First-principles data

Formula & Space group & Functional & DD-r2SCANH minimum direct gap minus fundamental gap [eV] \\
\hline
Hf3ZrO8 & I-42m & DD-r²SCANH with spin-orbit coupling & 0.03 \\